{"formula": "isolated TiO₂(101) slab of 6 cation layers cleaved from bulk anatase (I41/amd)", "case": "2×1 cell, bare faces, 2 scandium in place of titanium and 1 oxygen vacancy per 39 Å² cell, dopants in the first cation layer from the surface", "xc": "r²SCAN+rVV10", "remark": "not checked against measurements", "average effective coordination number of Sc": 4.9, "average length of the bonds formed by scandium [Å]": 2.024, "average atoms-in-molecules (AIM) charge on scandium [e]": 2.06, "min. Sc–Sc pair distance [Å]": 3.04, "d_min(Sc–V_O) [Å]": 1.80, "average change in the vectors between bonded atoms far from any dopant [Å]": 0.01}
{"formula": "wurtzite GaN (10-10) slab model (space group P63mc, 6 cation layers, no substrate)", "case": "2x1 cell, bare film, Sc-doped at 1 Ga sites, cell area 33 Å², dopants at the surface cation sites", "xc": "r²SCAN+rVV10", "remark": "not checked against measurements", "average effective coordination number of Sc": 3.0, "average length of the bonds formed by scandium [Å]": 2.019, "average atoms-in-molecules (AIM) charge on scandium [e]": 1.86, "average change in the vectors between bonded atoms far from any dopant [Å]": 0.00}